First-principles data

Be3MgO4 (space group P1); HSE06; formation energy: -2.79 eV/atom
ferric vanadate (FeVO4) (space group Cmcm); r2SCAN+U; formation energy: -2.07 eV/atom [lab value: FeVO4 (P-1): formation enthalpy -277.72 kcal/mol, or -2.0072 eV/atom (298 K)]
BeCu2HgO5 (space group P-4m2); r2SCAN+rVV10; formation energy: -0.96 eV/atom
CaI4Li4Se (space group P3m1); HSE06; calculated lowest direct bandgap: 4.71 eV; calculated band gap with SOC: 4.35 eV
NiFe2O4 (space group C2/m); r2SCAN+U; mass per unit volume: 5.38 g/cm³; energy relative to competing phases: 54 meV/atom [lab value: NiFe2O4 (spinel, Fd-3m): density 5.38 g/cm³ (X-ray density)]
O4VW (space group Pbcn); r²SCAN; modulus of elasticity in shear: 116 GPa; Young's modulus E: 300 GPa
Al2Ge2K3Mn5O18 (space group C2/m); r2SCAN+rVV10; bulk modulus K: 114 GPa
Bi2Cu4O (space group P-1); r2SCAN+rVV10; magnetic moment: 0.00 Bohr magnetons per atom
FeO5ScTa (space group Cc); r2SCAN+U; maximum local magnetic moment: 3.38 μB; magnetization: 0.00 T; E(lowest non-FM order) − E(FM): -26 meV per magnetic atom
B6C12N7 (space group R-3c); r2SCAN+rVV10; magnetic moment: 0.00 Bohr magnetons per atom
BaBiIn2Sb (space group P-3m1); r2SCAN+rVV10; modulus of elasticity in shear: 21 GPa; Young's modulus E: 53 GPa
Cr4Ga3N3V2 (space group Cmcm); r²SCAN; cell volume per atom: 11.7 Å³ per atom
Au2GeMoO6 (space group P-1); r2SCAN+rVV10; calculated lowest direct bandgap: 1.19 eV
LaIrS3 (space group Pnma); HSE06 with spin-orbit coupling; calculated E_g: 1.46 eV
BiILi2O5 (space group P-1); r²SCAN; mass per unit volume: 5.91 g/cm³; energy relative to competing phases: 67 meV/atom; cohesive energy: 3.59 eV/atom
CPm3Tl (space group Pm-3m); r2SCAN+rVV10; formation energy: -0.48 eV/atom
SSb4Te2 (space group R-3m); r2SCAN+rVV10; cell volume per atom: 30.4 Å³ per atom
NbTi2Zr (space group P4/mmm); r²SCAN; maximum local magnetic moment: 1.29 μB; magnetization: 0.00 T; unsigned degree of spin polarisation at E_F: 0.00 %; E(lowest non-FM order) − E(FM): -103 meV per magnetic atom
Ba2Pd6InB (space group Fm-3m); r²SCAN; mass per unit volume: 7.98 g/cm³; energy relative to competing phases: 179 meV/atom; cohesive energy: 4.15 eV/atom; electronic DOS g(E_F): 0.46 per eV per atom
LiMnP (space group Pbam); r²SCAN; maximum local magnetic moment: 3.98 μB; magnetization: 0.00 T; E(lowest non-FM order) − E(FM): -379 meV per magnetic atom
F6NiSr (space group R-3); r²SCAN; calculated E_g: 2.17 eV
OSe2Ti2 (space group P4/mmm); r2SCAN+rVV10; maximum local magnetic moment: 0.44 μB; magnetization: 0.00 T; E(lowest non-FM order) − E(FM): -58 meV per magnetic atom
Ba3Bi4Cs2(11-1) (space group P21/c); r2SCAN+rVV10; surface formation energy: 0.46 J m-2
half-Heusler PbPtZr; HSE06; calculated E_g: 1.10 eV
anti-NiAs-type rhodium monoboride; PBEsol; modulus of elasticity in shear: 116 GPa; Young's modulus E: 309 GPa
Nb2O6Ru (space group I4/mmm); r²SCAN (remark: the magnetic order is undecided); maximum local magnetic moment: 0.38 μB; magnetization: 0.00 T; unsigned degree of spin polarisation at E_F: 0.00 %; E(lowest non-FM order) − E(FM): -1 meV per magnetic atom
Mn4PtRh3 (space group I4/mmm); r2SCAN+rVV10; cell volume per atom: 13.8 Å³ per atom
B3La2N6Y (space group P-1); r2SCAN+rVV10; bulk modulus K: 136 GPa
Sc2Ir5Si2B (space group P4/mbm); r²SCAN; magnetic moment: 0.00 Bohr magnetons per atom
ordered Cd0.5Zn0.5Te(102) (space group I-42d); r2SCAN+rVV10; surface formation energy: 0.40 J m-2
MnFe6In3GaGeO18 (space group Pnn2); r2SCAN+U (remark: the magnetic order is undecided); magnetic moment: 0.17 Bohr magnetons per atom
AuPdPt2 (space group Cmmm); r²SCAN; cell volume per atom: 15.7 Å³ per atom